r2SCAN+rVV10 predicts that TaLiRb2Se4 (Fddd) has an absolute value of eQV_zz/h at the lithium nucleus of 0.044 MHz, a highest nuclear quadrupole resonance frequency of lithium of 0.023 MHz, an electric field gradient Vzz at Ta of 4.37 ×10²¹ V/m², an EFG asymmetry parameter η at the Ta site of 0.42, an absolute value of eQV_zz/h at the tantalum nucleus of 335 MHz and a highest nuclear quadrupole resonance frequency of tantalum of 70.4 MHz.